First-principles data

HfZr2Pt4Ge4 (space group Immm), on the lattice of HfZr2Ni4Ge4 by HSE06 → near-Fermi-level density of states (DOS, window half-width ≈ 0.4 eV) 0.181 states/eV per atom
trigonal Sn₄NbS₆Se₄ (space group P3m1, #156), +1.2% shear strain between [11-20] and [1-100] by HSE06+D3(BJ) → near-Fermi-level density of states (DOS, window half-width ≈ 0.4 eV) 0.122 states/eV per atom, strain energy 0.515 meV per atom, τ_shear 0.632 GPa
monoclinic SnNbTeS₂Se (space group Cm, #8) by optB88-vdW → near-Fermi-level density of states (DOS, window half-width ≈ 0.4 eV) 0.413 states/eV per atom
spinel Ti₂MgO₄, -1.2% biaxial strain in the (111) plane by r2SCAN → near-Fermi-level density of states (DOS, window half-width ≈ 0.4 eV) 0.579 states/eV per atom, strain energy 2.864 meV per atom, mean biaxial stress (tension positive) -3.356 GPa
monoclinic Sc₂Sr₃BaO₆ (space group C2, #5), on the lattice of BaSr3La2O6 by PBEsol → near-Fermi-level density of states (DOS, window half-width ≈ 0.4 eV) 0.359 states/eV per atom
orthorhombic Al₁₀NiCo₃Ti₂ (space group Amm2, #38) by r²SCAN-L → near-Fermi-level density of states (DOS, window half-width ≈ 0.4 eV) 0.452 states/eV per atom
orthorhombic Al₈Cu₃Ru (space group C222, #21) by rSCAN → near-Fermi-level density of states (DOS, window half-width ≈ 0.4 eV) 0.377 states/eV per atom
hexagonal Sc₃As₂Se (space group P6₃/mmc, #194) by LDA → near-Fermi-level density of states (DOS, window half-width ≈ 0.4 eV) 0.328 states/eV per atom
tetragonal PdLaSb₂ (space group P4/nmm, #129) by PBEsol+SOC → near-Fermi-level density of states (DOS, window half-width ≈ 0.4 eV) 0.603 states/eV per atom
VTi2Si3C6 (space group P3m1), at 6 GPa by rSCAN → near-Fermi-level density of states (DOS, window half-width ≈ 0.4 eV) 0.272 states/eV per atom
Sc2Al6AsP3 (space group Amm2) by r2SCAN → near-Fermi-level density of states (DOS, window half-width ≈ 0.4 eV) 0.284 states/eV per atom
austenitic GaNi₂Fe, spins parallel by LDA (VWN) → near-Fermi-level density of states (DOS, window half-width ≈ 0.4 eV) 1.087 states/eV per atom, spin polarization P close to the Fermi level -55.25 %, highest spin moment of any atom 2.651 μ_B
cubic Pt₇Zr₄Ge₆ (space group Im3̄m, #229) by AM05 → near-Fermi-level density of states (DOS, window half-width ≈ 0.4 eV) 0.734 states/eV per atom
monoclinic Ti₂HfSi₃ (space group C2/c, #15) by LDA → near-Fermi-level density of states (DOS, window half-width ≈ 0.4 eV) 0.432 states/eV per atom
rhombohedral AuPd₂Sr₄ (space group R3̄m, #166), R-3m order with 100% unlike pairs by LDA → near-Fermi-level density of states (DOS, window half-width ≈ 0.4 eV) 0.576 states/eV per atom
orthorhombic Pd₄Hf₃Si₄ (space group Immm, #71) by r2SCAN → near-Fermi-level density of states (DOS, window half-width ≈ 0.4 eV) 0.301 states/eV per atom